Relaxed structures from a DFT study of Nb on Hf's site near the interface of monoclinic HfO2(001) on amorphous SiO2

They can include metastable forms and reference structures, such as a clean host or a free molecule. Learned potentials proposed many of the starting structures, and made any amorphous part.

A periodic cell (Hf49NbO178Si39, charge -4, net moment 1 μB), relaxed in r2SCAN:
267
Lattice="11.4649 0 0 0.1224 11.5557 0 0 0 26.6217" pbc="T T T"
O 10.554 1.785 0.127
O 0.51 4.133 0.092
O 2.853 8.703 0.067
O 7.893 8.811 0.096
O 3.469 11.319 0.102
O 1.114 6.77 0.153
O 6.143 4.204 0.288
O 2.719 2.276 0.404
O 9.598 5.317 0.524
O 0.542 9.333 0.521
O 7.44 0.256 0.624
Hf 5.668 11.419 0.749
O 5.276 7.074 0.898
Nb 3.275 6.784 1.049
Hf 9.949 9.026 0.994
Hf 0.829 2.258 1.344
Hf 7.736 4.501 1.26
Hf 9.137 0.803 1.409
Hf 4.727 3.219 1.398
Hf 0.109 5.606 1.587
Hf 2.403 10.101 1.572
Hf 6.737 7.945 1.663
O 1.177 0.3 1.765
O 8.256 2.688 1.784
O 3.572 4.806 1.772
O 5.873 9.752 1.912
O 10.598 7.378 1.988
O 5.479 1.458 2.371
O 10.109 10.69 2.377
O 7.726 6.174 2.471
O 0.886 3.894 2.583
O 3.289 8.449 2.632
O 10.633 1.762 2.722
O 8.594 8.686 2.733
O 6.273 4.031 2.826
O 1.7 6.348 2.767
O 3.879 11.007 2.767
O 3.486 2.815 3.221
O 10.302 5.15 3.241
O 8.121 0.566 3.291
O 1.215 9.765 3.271
Hf 0.231 0.088 3.631
O 5.917 7.616 3.555
Hf 7.152 2.307 3.692
Hf 2.642 4.647 3.66
Hf 9.481 6.999 3.72
Hf 4.847 9.373 3.764
Hf 3.981 1.06 4.052
Hf 10.89 3.353 4.143
Hf 1.785 7.985 4.128
Hf 8.675 10.317 4.097
Hf 6.317 5.712 4.19
O 1.979 0.73 4.475
O 8.856 3.066 4.498
O 4.335 5.383 4.498
O 11.223 7.597 4.546
O 6.666 10.066 4.476
O 5.88 1.337 5.048
O 10.551 10.601 5.036
O 1.347 3.643 5.116
O 8.223 5.956 5.129
O 3.661 8.263 5.188
O 11.173 1.507 5.338
O 6.611 3.802 5.388
O 2.06 6.111 5.392
O 8.953 8.416 5.391
O 4.385 10.738 5.362
O 3.617 2.066 5.923
O 1.367 9.013 5.909
O 8.291 11.313 5.949
O 10.519 4.39 5.961
O 5.959 6.602 6.074
Hf 1.613 1.759 6.291
Hf 8.498 4.068 6.344
Hf 10.86 8.646 6.338
Hf 6.293 10.973 6.315
Hf 3.921 6.369 6.383
Hf 9.913 0.446 6.704
Hf 5.343 2.767 6.731
Hf 0.798 5.083 6.775
Hf 7.692 7.371 6.818
Hf 3.114 9.672 6.761
O 8.972 2.248 7.121
O 4.385 4.545 7.142
O 6.717 9.149 7.122
O 2.163 11.472 7.067
O 11.32 6.871 7.208
O 10.881 10.305 7.638
O 6.231 1.064 7.67
O 1.675 3.374 7.723
O 8.597 5.668 7.776
O 4.023 7.965 7.77
O 4.777 10.549 7.939
O 0.118 1.315 7.951
O 7.032 3.645 7.986
O 2.47 5.943 8.027
O 9.371 8.212 8.043
O 8.857 0.114 8.545
O 1.952 9.312 8.473
O 4.293 2.448 8.554
O 11.197 4.739 8.629
O 6.666 7.057 8.687
Hf 7.923 1.898 8.943
Hf 1.097 11.122 8.87
Hf 3.342 4.238 8.974
Hf 5.619 8.829 8.984
Hf 10.268 6.534 9.074
Hf 4.743 0.614 9.298
Hf 0.201 2.92 9.372
Hf 7.143 5.231 9.431
Hf 9.383 9.852 9.355
Hf 2.586 7.627 9.476
O 2.732 0.226 9.687
O 7.422 9.519 9.748
O 9.673 2.536 9.794
O 5.102 4.92 9.845
O 0.544 7.154 9.907
O 6.626 0.819 10.241
O 11.271 10.132 10.211
O 2.073 3.165 10.312
O 8.999 5.433 10.433
O 7.268 3.41 10.513
O 4.554 7.641 10.486
O 5.231 10.294 10.547
O 0.478 1 10.556
O 2.825 5.595 10.643
O 9.703 7.929 10.748
O 4.369 1.599 11.095
O 2.086 8.832 11.148
O 8.999 10.957 11.155
O 11.29 3.844 11.274
Hf 2.367 1.19 11.514
O 6.747 6.087 11.546
Hf 9.183 3.539 11.569
Hf 4.741 5.892 11.62
Hf 7.097 10.417 11.629
Hf 0.13 8.236 11.699
Hf 6.25 2.174 11.793
Hf 3.862 9.457 11.819
Hf 10.779 11.526 11.832
Hf 1.578 4.564 12.025
Hf 8.458 6.97 12.322
O 7.6 8.72 12.404
O 3.065 11.138 12.383
O 5.065 3.822 12.507
O 1.461 6.858 12.58
O 11.049 9.836 12.734
O 9.702 1.619 12.882
O 2.577 2.861 12.854
O 7.26 0.599 12.95
O 3.993 7.764 13.041
O 9.365 4.894 13.09
O 5.497 10.44 13.114
O 0.726 0.651 13.166
O 7.612 3.051 13.161
O 10.504 7.042 13.192
O 3.316 5.401 13.28
Si 4.052 3.039 13.511
O 4.808 1.538 13.641
Si 2.73 6.887 13.575
Si 8.285 1.667 13.672
O 0.51 4.748 13.685
Si 10.604 5.535 13.912
Si 5.177 11.545 14.235
O 1.61 9.802 14.291
O 8.081 6.874 14.358
Si 0.841 11.266 14.455
O 3.919 3.487 15.027
O 2.283 7.364 15.082
O 3.953 10.976 15.108
O 10.801 11.02 15.078
O 8.229 1.622 15.318
O 6.132 0.194 15.432
O 10.417 5.356 15.538
Si 1.601 8.759 15.535
O 8.943 9.106 15.537
O 1.532 0.379 15.727
Si 8.227 7.64 15.729
O 11.51 8.62 15.957
Si 10.34 9.757 15.982
Si 6.899 1.345 16.234
Si 2.905 11.07 16.301
O 6.774 7.832 16.413
O 6.008 2.704 16.458
Si 4.612 3.544 16.455
O 2.426 9.555 16.707
O 4.777 5.121 16.777
O 9.039 6.906 16.975
Si 10.254 5.85 17.05
O 3.519 2.934 17.479
O 10.198 10.302 17.492
O 3.405 0.269 17.588
O 0.149 6.564 17.578
O 4.569 7.68 17.646
O 7.208 0.76 17.723
Si 6.082 8.289 17.773
Si 4.196 6.118 17.912
O 6.31 9.877 17.883
O 2.615 5.964 18.118
O 10.006 4.692 18.216
Si 3.071 1.662 18.345
O 1.491 1.702 18.67
Si 7.024 11.062 18.72
Si 1.202 6.363 18.771
Si 10.053 10.567 19.056
O 6.634 7.673 19.187
O 4.956 5.638 19.256
O 10.727 0.366 19.43
O 8.459 10.662 19.39
O 1.358 7.715 19.627
O 3.968 1.73 19.674
Si 10.694 4.386 19.681
O 0.643 5.184 19.73
Si 0.374 1.465 19.823
O 10.759 9.37 19.897
O 5.938 11.371 19.876
O 11.005 2.832 19.962
Si 6.115 6.414 20.062
O 7.363 5.438 20.313
O 1.82 10.143 20.425
Si 0.742 8.921 20.488
Si 4.817 0.799 20.676
O 9.774 4.857 20.928
O 1.179 1.015 21.175
O 3.673 0.005 21.542
O 5.84 1.739 21.479
O 5.432 6.813 21.482
Si 8.306 5.026 21.564
Si 2.189 11.251 21.573
O 5.195 4.197 21.979
O 0.559 8.489 22.035
O 7.728 3.61 22.159
Si 6.223 3.01 22.39
Si 5 5.696 22.589
O 8.272 6.231 22.662
O 1.702 10.617 22.989
O 3.521 5.853 23.137
Si 0.714 9.358 23.406
O 6.009 5.811 23.838
O 6.049 2.447 23.893
O 10.725 9.851 23.868
Si 7.375 6.63 23.991
O 7.056 8.184 24.238
O 10.088 0.722 24.346
O 1.68 4.696 24.366
O 11.302 2.939 24.467
O 8.243 10.4 24.472
O 3.553 1.368 24.568
Si 3.195 5.176 24.609
O 1.297 8.451 24.589
O 4.12 3.855 24.833
O 10.669 5.453 24.752
Si 9.767 10.778 24.788
Si 4.789 2.402 24.91
Si 0.325 4.345 25.111
Si 11.141 1.548 25.241
O 8.136 6.035 25.277
Si 7.231 9.426 25.312
O 1.138 0.832 25.488
O 5.912 10.225 25.718
O 3.46 6.171 25.769
Si 9.676 6.22 25.776
Si 2.716 1.026 25.936
O 10.109 7.737 25.966
Si 1.357 8.266 26.204
O 5.225 1.854 26.375
O 9.943 10.74 26.389

A periodic cell (Hf49NbO178Si39, charge -3), relaxed in r2SCAN:
267
Lattice="11.4649 0 0 0.1224 11.5557 0 0 0 26.6217" pbc="T T T"
O 0.514 4.062 0.029
O 10.499 1.817 0.107
O 1.1 6.826 0.132
O 2.861 8.71 0.084
O 7.872 8.781 0.098
O 3.457 11.342 0.093
O 6.22 4.177 0.298
O 2.763 2.312 0.504
O 9.651 5.306 0.504
O 0.554 9.38 0.531
O 7.445 0.217 0.665
Hf 5.654 11.395 0.766
Nb 3.194 6.735 1.043
O 5.205 6.973 0.964
Hf 9.946 9.007 1.002
Hf 0.786 2.252 1.242
Hf 7.811 4.475 1.265
Hf 9.119 0.776 1.425
Hf 4.779 3.235 1.442
Hf 0.221 5.599 1.546
Hf 6.704 7.881 1.641
Hf 2.41 10.121 1.574
O 1.199 0.342 1.781
O 8.329 2.662 1.814
O 3.659 4.848 1.823
O 5.846 9.699 1.882
O 10.644 7.364 1.973
O 5.51 1.438 2.391
O 10.133 10.685 2.396
O 0.959 3.785 2.544
O 7.756 6.155 2.454
O 3.265 8.399 2.598
O 10.821 1.769 2.749
O 8.599 8.666 2.712
O 6.334 4.006 2.833
O 1.752 6.332 2.804
O 3.898 10.994 2.753
O 10.374 5.131 3.226
O 8.178 0.564 3.322
O 3.595 2.847 3.284
O 1.245 9.775 3.286
O 5.944 7.603 3.556
Hf 0.21 0.027 3.678
Hf 7.161 2.289 3.721
Hf 2.665 4.614 3.707
Hf 9.508 6.979 3.694
Hf 4.854 9.346 3.754
Hf 3.994 1.045 4.067
Hf 1.794 7.967 4.148
Hf 8.669 10.28 4.112
Hf 10.878 3.382 4.167
Hf 6.34 5.689 4.188
O 1.949 0.794 4.411
O 6.654 10.08 4.448
O 8.874 3.063 4.497
O 4.346 5.407 4.487
O 11.235 7.592 4.541
O 10.555 10.564 5.05
O 5.891 1.315 5.064
O 1.333 3.639 5.103
O 8.244 5.938 5.108
O 3.677 8.25 5.18
O 11.16 1.477 5.348
O 4.374 10.731 5.348
O 6.615 3.778 5.383
O 2.076 6.092 5.405
O 8.956 8.401 5.365
O 3.612 2.018 5.937
O 1.375 8.983 5.934
O 10.517 4.378 5.98
O 8.292 11.261 5.972
O 5.975 6.564 6.074
Hf 1.601 1.744 6.303
Hf 10.854 8.639 6.343
Hf 6.284 10.972 6.323
Hf 8.488 4.033 6.376
Hf 3.939 6.361 6.39
Hf 9.895 0.449 6.747
Hf 5.347 2.752 6.752
Hf 0.789 5.086 6.792
Hf 7.712 7.351 6.794
Hf 3.124 9.659 6.765
O 2.144 11.446 7.045
O 8.953 2.224 7.117
O 4.348 4.522 7.113
O 6.708 9.122 7.079
O 11.32 6.875 7.211
O 6.209 1.039 7.684
O 1.662 3.364 7.71
O 10.89 10.279 7.657
O 8.601 5.651 7.767
O 4.015 7.957 7.777
O 4.783 10.513 7.941
O 0.122 1.299 7.955
O 7.003 3.631 7.976
O 2.454 5.936 8.035
O 9.357 8.203 8.028
O 2.018 9.304 8.52
O 8.893 0.119 8.598
O 4.287 2.453 8.556
O 11.229 4.771 8.641
O 6.685 7.071 8.665
Hf 1.086 11.12 8.887
Hf 7.896 1.877 9.042
Hf 3.329 4.22 8.979
Hf 5.675 8.81 8.952
Hf 10.234 6.523 9.081
Hf 4.722 0.611 9.305
Hf 0.188 2.925 9.379
Hf 7.128 5.22 9.422
Hf 9.401 9.832 9.375
Hf 2.503 7.555 9.465
O 2.708 0.232 9.675
O 9.663 2.667 9.695
O 7.411 9.541 9.711
O 5.054 4.997 9.797
O 0.531 7.139 9.918
O 11.291 10.118 10.227
O 6.57 0.718 10.258
O 2.081 3.158 10.314
O 8.971 5.466 10.436
O 4.422 7.736 10.4
O 7.158 3.481 10.502
O 5.144 10.198 10.53
O 0.448 1 10.554
O 2.786 5.605 10.649
O 9.706 7.949 10.731
O 4.354 1.582 11.089
O 2.118 8.834 11.127
O 9.003 10.891 11.179
O 11.284 3.804 11.279
Hf 2.359 1.193 11.515
Hf 9.128 3.478 11.529
O 6.691 6.131 11.51
Hf 4.713 5.886 11.615
Hf 7.082 10.424 11.622
Hf 0.126 8.251 11.717
Hf 6.288 2.151 11.781
Hf 3.87 9.444 11.909
Hf 10.767 11.532 11.857
Hf 1.555 4.538 12.038
Hf 8.438 6.952 12.302
O 7.542 8.699 12.347
O 3.051 11.127 12.373
O 5.055 3.851 12.457
O 1.45 6.893 12.611
O 11.055 9.835 12.753
O 9.716 1.605 12.904
O 2.584 2.851 12.858
O 7.279 0.545 12.981
O 4.013 7.706 13.033
O 9.314 4.886 13.051
O 5.48 10.444 13.122
O 0.737 0.645 13.165
O 7.595 3.02 13.176
O 10.473 7.03 13.162
O 3.282 5.378 13.277
Si 4.074 3.053 13.487
O 4.838 1.553 13.62
Si 2.722 6.866 13.593
Si 8.29 1.642 13.679
O 0.474 4.75 13.67
Si 10.55 5.515 13.883
Si 5.076 0.017 14.243
O 8.048 6.883 14.332
O 1.633 9.804 14.292
Si 0.857 11.269 14.463
O 3.968 3.506 15.005
O 2.318 7.373 15.098
O 3.959 11.011 15.099
O 10.819 11.021 15.088
O 8.246 1.616 15.326
O 6.136 0.213 15.45
O 10.366 5.338 15.509
Si 1.623 8.767 15.543
O 8.965 9.096 15.482
O 1.543 0.389 15.732
Si 8.219 7.65 15.703
O 11.533 8.624 15.959
Si 10.347 9.747 15.972
Si 6.917 1.363 16.245
Si 2.921 11.089 16.306
Si 4.636 3.563 16.445
O 6.777 7.876 16.401
O 6.034 2.728 16.463
O 2.451 9.57 16.707
O 4.785 5.14 16.778
O 9.028 6.914 16.948
Si 10.23 5.842 17.021
O 3.534 2.947 17.456
O 0.141 6.54 17.534
O 10.161 10.259 17.488
O 3.416 0.286 17.595
O 4.572 7.696 17.637
O 7.211 0.78 17.736
Si 6.082 8.31 17.768
Si 4.191 6.136 17.906
O 6.3 9.898 17.896
O 2.608 5.983 18.103
O 9.977 4.696 18.197
Si 3.079 1.688 18.335
O 1.497 1.735 18.65
Si 1.183 6.363 18.739
Si 7.019 11.083 18.73
Si 10.04 10.572 19.045
O 6.631 7.685 19.181
O 4.933 5.664 19.264
O 10.735 0.371 19.368
O 8.453 10.682 19.402
O 1.316 7.718 19.598
O 3.964 1.761 19.674
Si 10.676 4.389 19.654
O 0.627 5.184 19.702
Si 0.365 1.478 19.782
O 10.982 2.834 19.936
O 10.743 9.393 19.916
O 5.933 11.4 19.888
Si 6.103 6.433 20.059
O 7.344 5.448 20.313
O 1.817 10.139 20.42
Si 0.729 8.924 20.475
Si 4.801 0.82 20.677
O 9.764 4.86 20.91
O 1.155 1.022 21.143
O 3.65 0.026 21.537
O 5.809 1.752 21.513
Si 8.301 5.034 21.549
O 5.432 6.831 21.491
Si 2.169 11.267 21.55
O 5.17 4.215 22.004
O 0.566 8.491 22.03
O 7.714 3.625 22.155
Si 6.211 3.031 22.396
Si 5.011 5.721 22.602
O 8.283 6.237 22.654
O 1.665 10.658 22.98
O 3.541 5.89 23.188
Si 0.712 9.372 23.388
O 6.027 5.819 23.85
O 6.051 2.495 23.916
O 10.718 9.825 23.883
Si 7.397 6.636 23.984
O 7.057 8.187 24.235
O 10.107 0.694 24.335
O 11.224 2.967 24.403
O 1.708 4.661 24.36
O 8.241 10.403 24.494
O 3.54 1.462 24.602
Si 3.2 5.19 24.632
O 1.327 8.497 24.584
O 10.713 5.504 24.733
Si 9.769 10.756 24.8
O 4.159 3.922 24.949
Si 4.816 2.452 24.951
Si 0.317 4.344 25.056
Si 11.09 1.593 25.213
O 8.168 6.051 25.272
Si 7.225 9.419 25.317
O 1.131 1.037 25.623
O 5.91 10.228 25.728
O 3.401 6.217 25.804
Si 9.706 6.235 25.774
Si 2.755 1.105 25.987
O 10.119 7.76 25.968
Si 1.36 8.325 26.195
O 5.234 1.853 26.401
O 9.94 10.742 26.406

A periodic cell (Hf49NbO178Si39, net moment 1 μB), relaxed in r2SCAN:
267
Lattice="11.4649 0 0 0.1224 11.5557 0 0 0 26.6217" pbc="T T T"
O 0.521 4.059 0.042
O 10.485 1.824 0.095
O 2.904 8.587 0.096
O 7.939 8.855 0.119
O 3.434 11.3 0.074
O 1.113 6.705 0.164
O 6.159 4.169 0.296
O 2.775 2.284 0.501
O 9.643 5.3 0.527
O 0.618 9.291 0.492
O 7.451 0.242 0.626
O 5.573 6.967 0.659
Hf 5.672 11.421 0.69
Nb 3.758 6.869 0.892
Hf 10.022 9.015 0.963
Hf 0.776 2.229 1.212
Hf 7.766 4.493 1.239
Hf 9.125 0.783 1.4
Hf 4.71 3.225 1.373
Hf 0.145 5.581 1.572
Hf 2.4 10.087 1.55
O 3.637 4.961 1.741
Hf 6.88 8.022 1.715
O 1.186 0.302 1.765
O 8.307 2.684 1.801
O 5.842 9.713 1.874
O 10.621 7.354 1.996
O 5.466 1.454 2.353
O 10.13 10.683 2.396
O 0.917 3.763 2.531
O 7.748 6.17 2.464
O 3.275 8.342 2.568
O 10.812 1.743 2.734
O 8.613 8.669 2.725
O 6.298 4.025 2.818
O 3.859 10.967 2.764
O 1.593 6.26 2.876
O 3.54 2.872 3.202
O 10.313 5.107 3.223
O 8.14 0.556 3.282
O 1.247 9.737 3.27
O 5.852 7.564 3.451
Hf 0.217 0.006 3.651
Hf 7.147 2.298 3.681
Hf 2.63 4.652 3.674
Hf 9.509 6.957 3.713
Hf 4.822 9.352 3.744
Hf 3.976 1.072 4.01
Hf 10.868 3.357 4.147
Hf 1.772 7.924 4.13
Hf 8.672 10.308 4.104
Hf 6.318 5.684 4.172
O 1.941 0.799 4.393
O 6.653 10.014 4.448
O 8.858 3.036 4.502
O 4.328 5.383 4.49
O 11.223 7.563 4.569
O 5.867 1.317 5.023
O 10.551 10.558 5.045
O 1.316 3.651 5.091
O 8.223 5.929 5.115
O 3.653 8.255 5.159
O 11.157 1.474 5.334
O 4.372 10.733 5.339
O 6.604 3.785 5.384
O 2.076 6.092 5.429
O 8.95 8.391 5.374
O 3.6 2.059 5.888
O 1.363 8.977 5.92
O 8.279 11.304 5.922
O 10.502 4.387 5.955
O 5.962 6.611 6.04
Hf 1.598 1.746 6.277
Hf 8.486 4.057 6.345
Hf 10.853 8.621 6.346
Hf 6.276 10.961 6.29
Hf 3.934 6.359 6.384
Hf 9.909 0.422 6.708
Hf 5.321 2.752 6.712
Hf 3.107 9.657 6.74
Hf 0.781 5.065 6.781
Hf 7.706 7.349 6.788
O 2.142 11.454 7.033
O 8.975 2.239 7.129
O 4.381 4.539 7.147
O 6.72 9.129 7.1
O 11.321 6.858 7.234
O 6.213 1.049 7.649
O 10.884 10.281 7.642
O 1.659 3.355 7.705
O 8.58 5.654 7.769
O 4.007 7.96 7.768
O 0.102 1.294 7.946
O 4.784 10.522 7.927
O 7.022 3.627 7.995
O 2.451 5.917 8.048
O 9.356 8.195 8.035
O 8.827 0.083 8.517
O 4.278 2.429 8.534
O 2.009 9.302 8.507
O 11.159 4.708 8.621
O 6.666 7.033 8.682
Hf 7.915 1.875 8.903
Hf 5.67 8.809 8.941
Hf 1.091 11.117 8.874
Hf 3.327 4.211 8.979
Hf 10.236 6.515 9.07
Hf 4.707 0.598 9.281
Hf 0.165 2.896 9.37
Hf 7.105 5.206 9.436
Hf 9.384 9.834 9.356
Hf 2.498 7.558 9.455
O 2.71 0.251 9.665
O 7.396 9.533 9.726
O 9.64 2.439 9.868
O 5.1 4.888 9.866
O 0.533 7.103 9.921
O 6.594 0.839 10.248
O 11.264 10.128 10.201
O 2.027 3.174 10.301
O 8.969 5.38 10.403
O 4.434 7.733 10.394
O 0.464 0.992 10.543
O 7.336 3.293 10.537
O 5.139 10.232 10.511
O 2.834 5.601 10.642
O 9.693 7.918 10.73
O 4.321 1.618 11.07
O 2.114 8.843 11.109
O 8.971 10.958 11.135
O 11.257 3.868 11.261
Hf 2.317 1.207 11.528
O 6.719 6.116 11.524
Hf 9.219 3.625 11.594
Hf 4.713 5.918 11.636
Hf 7.063 10.457 11.602
Hf 0.118 8.251 11.712
Hf 6.134 2.193 11.794
Hf 10.755 11.536 11.83
Hf 3.859 9.465 11.901
Hf 1.558 4.589 12.036
Hf 8.418 7.028 12.379
O 7.533 8.759 12.375
O 3.032 11.144 12.355
O 5.01 3.849 12.494
O 1.468 6.878 12.572
O 11.004 9.835 12.71
O 9.643 1.655 12.797
O 2.54 2.886 12.846
O 7.213 0.665 12.878
O 4.011 7.715 13.01
O 0.701 0.661 13.143
O 7.61 3.071 13.051
O 9.359 4.934 13.097
O 5.463 10.499 13.087
O 10.49 7.071 13.175
O 3.291 5.393 13.28
Si 3.998 3.092 13.546
O 4.777 1.585 13.611
Si 8.252 1.703 13.648
Si 2.718 6.885 13.596
O 0.484 4.781 13.664
Si 10.594 5.584 13.944
Si 5.033 0.035 14.244
O 1.599 9.825 14.264
O 8.083 6.933 14.361
Si 0.837 11.295 14.463
O 10.79 11.042 15.05
O 3.878 3.508 15.058
O 2.293 7.404 15.074
O 3.932 11.012 15.087
O 8.205 1.672 15.272
O 6.141 0.237 15.39
O 10.41 5.393 15.545
Si 1.594 8.797 15.534
O 8.939 9.143 15.541
O 1.532 0.419 15.709
Si 8.226 7.681 15.765
O 11.503 8.644 15.929
Si 10.339 9.79 15.992
Si 6.891 1.381 16.233
Si 2.901 11.117 16.312
O 5.997 2.735 16.424
O 6.765 7.85 16.413
Si 4.605 3.582 16.485
O 2.419 9.599 16.692
O 4.783 5.16 16.767
O 9.047 6.934 16.98
Si 10.263 5.877 17.079
O 3.533 2.974 17.52
O 10.236 10.339 17.493
O 3.424 0.32 17.572
O 0.167 6.589 17.57
O 7.209 0.783 17.701
O 4.569 7.713 17.652
Si 6.081 8.319 17.782
Si 4.206 6.149 17.92
O 6.32 9.906 17.861
O 2.627 5.981 18.111
O 10.016 4.715 18.228
Si 3.083 1.692 18.376
O 1.507 1.706 18.697
Si 7.035 11.082 18.713
Si 1.218 6.381 18.771
Si 10.07 10.59 19.066
O 6.647 7.704 19.189
O 4.979 5.662 19.254
O 8.472 10.684 19.371
O 10.741 0.382 19.454
O 1.373 7.737 19.619
O 3.984 1.738 19.699
Si 10.716 4.402 19.691
O 0.66 5.204 19.729
Si 0.387 1.48 19.851
O 10.767 9.383 19.903
O 5.949 11.382 19.87
O 11.023 2.851 19.982
Si 6.138 6.439 20.06
O 7.384 5.464 20.329
O 1.828 10.154 20.449
Si 0.75 8.932 20.484
Si 4.83 0.792 20.69
O 9.801 4.878 20.942
O 1.187 1.024 21.21
O 5.856 1.718 21.512
O 5.456 6.824 21.492
O 3.687 0.007 21.568
Si 8.33 5.027 21.564
Si 2.202 11.259 21.591
O 5.22 4.195 21.988
O 0.575 8.485 22.038
O 7.753 3.606 22.157
Si 6.253 3.007 22.376
Si 5.025 5.697 22.574
O 8.289 6.204 22.703
O 1.719 10.62 23.025
O 3.535 5.817 23.123
Si 0.763 9.33 23.404
O 6.063 2.478 23.906
O 5.993 5.825 23.867
O 10.785 9.79 23.948
Si 7.383 6.603 24.006
O 10.126 0.683 24.313
O 7.095 8.164 24.276
O 11.214 2.975 24.404
O 1.694 4.655 24.352
O 8.282 10.401 24.496
O 3.535 1.417 24.582
Si 3.2 5.153 24.574
O 1.367 8.402 24.584
O 10.697 5.493 24.749
Si 9.813 10.748 24.793
Si 4.809 2.42 24.902
O 4.135 3.878 24.951
Si 0.315 4.345 25.058
Si 11.082 1.599 25.194
O 8.135 6.017 25.321
Si 7.267 9.419 25.303
O 1.12 1.058 25.65
O 3.419 6.21 25.721
O 5.935 10.207 25.721
Si 9.682 6.213 25.776
Si 2.751 1.078 25.966
O 10.117 7.732 25.986
Si 1.397 8.172 26.179
O 5.219 1.826 26.372
O 9.988 10.757 26.412
